* Li3SiTe3 [P-3]: r2SCAN+rVV10 volume 26.8 Å³/atom